Calculated properties

According to r²SCAN, monoclinic barium platinum phosphide BaPt4P6 (C2/c, No. 15) has an average QTAIM atomic volume of Ba of 21.2 Å3, an average QTAIM atomic volume of Pt of 19.7 Å3 and an average QTAIM atomic volume of P of 15.9 Å3.
According to r²SCAN+rVV10, trigonal palladium rhodium telluride PdRh2Te6 (P-31m, No. 162) has a shear modulus of elasticity of 25.4 GPa, an E of 67.0 GPa, a Poisson's ratio of 0.32, a density of 8.23 g cm⁻³, a bulk modulus of elasticity of 57.6 GPa and an elastic anisotropy (universal index) of 0.49.
According to r²SCAN, tetragonal intermetallic VMnRh6 (P4/mmm, No. 123) has a bulk modulus K of 245 GPa.
At the r²SCAN level, tetragonal SrSeO4 (I4_1/a, No. 88) shows a CBM effective mass of 0.54 m0.